Calculated properties

Crystal, Symmetry, Functional, Average volume per atom [A^3/atom]
Zn6TeS5, P31m, PBEsol, 21
tantalum vanadium germanide (TaVGe), "P6̄2m, no. 189", mBEEF, 15
Ag₃Pt₂Cu₃ intermetallic, "C2/m, no. 12", BEEF-vdW, 16
As₄S₃O, "P1, no. 1", HSE06+D3(BJ), 21